Computed values

When a free-standing 1.24 nm thick (110) film of CoSi [P213] (24 atomic layers, both faces Si-terminated and cut 0.58 Å above the next Co/Si layer, 300 K, current along [1-10]) is calculated with RPBE on rescaled r2SCAN geometries (remark: not checked against measurements; functionals differ widely on its moments), the Sharvin conductance per unit width is 3.59 G₀/nm, the specific ballistic conductance Gb/A is 0.221 ×10¹⁵ S/m², the specific ballistic conductance (G/A) divided by its bulk value is 2.92, the conductivity relative to bulk at the same constant relaxation time is 2.18 and the relative contribution of the majority spin channel to the total ballistic conductance is 63 %.
When h-BN-like Al0.83Sc0.17N with 4.17% La substitution on the cation sublattice, layers constrained to be planar (stress-free, Al38Sc8La2N48 SQS supercell, one configuration) is calculated with DFT (r2SCAN) (remark: not checked against measurements), the unit-cell parameter a is 3.413 Å and the unit-cell edge c is 4.297 Å.
When C_Se in γ-InSe (3a site, CN = 3 (In), d_avg = 2.65 Å) is calculated with DD-RSH-CAM, the zero-phonon line for electron capture in charge state 0 is 1.09 eV, the Franck-Condon shift dFC for capture of an electron by a center of charge 0 is 0.12 eV, the PL peak position for radiative electron capture by the 0 charge state is 0.97 eV and the 300 K emission peak width (FWHM) for capture of a CBM electron by the 0 charge state is 0.18 eV.
When the gas-phase EI fragmentation pathway WF2 + e⁻ → WF + F⁺ + 2e⁻ is calculated with r2SCAN-D4//ωB97X-D3(BJ) (remark: not checked against measurements; a ground state's spin is unsure), the 0 K thermochemical limit for the reaction is 23.55 eV.
We ran HISS on an O vacancy decorated with NH near the interface of amorphous Al2O3 on amorphous InGaZnO4 (within non-crystalline InGaZnO4, 2.4 Å from interface no. 1) (remark: one site in one model; a metastable level in HSE06; the same calculation in HSE06 missed its lab check) and found that its (+2/+1) charge transition level above the VBM of amorphous InGaZnO4 is 1.63 eV and its (+1/0) charge transition level above the VBM of amorphous InGaZnO4 is 1.53 eV.
We ran HSE06-D3(BJ)//r2SCAN+rVV10 on the reaction O-H* + SiH(NMe2)3 → O-SiH(NMe2)2* + HNMe2 (first ligand exchange) on hydroxylated bixbyite In2O3(111), with 3.4 bridging OH per nm² (1.78 nm² cell) (remark: r2SCAN+rVV10 missed its lab check on barriers) and found that its activation energy from the adsorbed state is 0.47 eV, its transition-state energy relative to the separated reactants is -0.74 eV, its reverse activation energy from the adsorbed products is 1.39 eV and its max(Ej − Ei) over all states i and later states j of the reaction path, including the desorbed state is 0.49 eV.
We ran transition-state theory on ωB97M(2)//PBE0-D3(BJ) on the gas-phase reaction In(OMe)3 + NH3 → In(NH2)(OMe)2 + MeOH (remark: not checked against measurements; the saddle lies below the separated products; the reactants first form a complex; the barrier from the reactants' complex may be much higher) and found that its log10 of the pseudo-first-order rate constant in s⁻¹ at 100 Pa of co-reactant and 200 °C is 6.7, its log10 of the pseudo-first-order rate constant in s⁻¹ at 100 Pa of co-reactant and 300 °C is 6.0 and its log10 of the pseudo-first-order rate constant in s⁻¹ at 100 Pa of co-reactant and 400 °C is 5.5.
When the gas-phase ion-pair formation e⁻ + ZnH(SiMe3) → Zn(SiMe3)⁺ + H⁻ + e⁻ is calculated with PBE0-D3(BJ)//ωB97X-D3(BJ) (remark: not checked against measurements), the 0 K thermochemical limit for the reaction is 8.38 eV.
We ran DFT-LDA on an anatase TiO2 supercell of 16 formula units with 2 Ga and 1 Mo substituting for Ti (lowest-energy config. found, stress = 0, SG P-4m2, ideal anatase axes, a ≤ b, single domain, const. strain, T = 0 K) (remark: the same calculation in r2SCAN+rVV10 missed its lab check) and found that its mean zero-frequency dielectric permittivity ε(0) is 36.8, its static k-value in the a direction is 43.1, its static dielectric tensor component εbb is 43.1 and its static dielectric tensor component εcc is 24.0.
We ran hybrid DFT (HSE06) on F_i in a-In-Ga-O (In:Ga = 2:1) (fluoride site at q = -1, bond lengths F–Ga 2.07 Å, F–In 2.24 and 2.29 Å, Fermi level at the CBM, relative to ½F2) (remark: a learned potential made the glass; not checked against measurements; one site in one model) and found that its defect formation energy, q = -1 is -1.99 eV.
We ran r2SCAN on HSE06 geometries on N on O's site next to N on O's site in beta-Ga2O3 [C2/m] (charge -1, spin 1/2, on the O site with 3 Ga at a mean 1.87 Å and the O site with 3 Ga at a mean 1.87 Å, about C2h symmetry, nucleus: Ga with 1 N at 1.90 Å and 5 O at 1.97 to 2.15 Å, 1.9 Å from the atom with the most spin, mean of 2 alike) (remark: this charge is never the stable one; the isotropic part lacks core polarization; in a test radical the isotropic part was over 25% off the all-electron value) and found that its isotropic hyperfine parameter a(⁶⁹Ga) is -87.6 MHz and its ⁶⁹Ga anisotropic hyperfine parameter b (A∥ = a + 2b) is 2.00 MHz.
When gaseous MoO2EtCl⁺ (doublet, cation of: chloro(ethyl)dioxomolybdenum) is calculated with ωB97X-D3(BJ), the ZPE is 1.910 eV.
We ran DFT (PBEsol) on Ir/Ir(111), single adatom at a B-type step with alternating Ir and Ta edge atoms (remark: the added element's arrangement is assumed) and found that its step attachment energy at the ascending step edge, relative to the terrace (negative if bound to the step) is -1.377 eV.
We ran RPBE on rescaled r2SCAN geometries on a freestanding 1.17-nm-thick (001)-oriented thin film of molybdenum silicide MoSi2 [No. 139] (9-atomic-layer slab, both surfaces Si-terminated, unrelaxed spacing of 1.29 Å to the subsurface Mo layer, ordered Cl adlayer (9.7 atoms/nm²) on the top surface, T = 300 K, transport along [010]) (remark: not checked against measurements; the adsorbed atoms are so close that they probably repel and overlap) and found that its Sharvin conductance per unit width is 5.43 G₀/nm, its specific ballistic conductance Gb/A is 0.355 ×10¹⁵ S/m², its specific ballistic conductance (G/A) divided by its bulk value is 3.19, its conductivity relative to bulk at the same constant relaxation time is 2.25 and its ballistic conductance normalized to the clean-film value in the same crystallographic direction is 1.49.
We ran r2SCAN on r2SCAN+rVV10 geometries on the adsorbed product of the step OH* + EtSH → SEt* + H2O on hydroxylated α-Al2O3(0001), with 15.3 bridging OH per nm² (coverage 0.73 per nm²) (remark: the product may have lower forms) and found that its adsorbate-induced vacuum level shift relative to the adsorbate-free surface is 0.49 eV.
When gaseous Cr(PF3)3⁺ (sextet, cation of: tris(trifluorophosphine)chromium) is calculated with ωB97X-D3(BJ), the Hirshfeld charge of the chromium atom is 0.27 e, the Hirshfeld charge on each trifluorophosphine ligand is 0.24 e, the unpaired spin population on chromium from Hirshfeld analysis is 4.50 and the Hirshfeld spin population on each trifluorophosphine ligand is 0.17.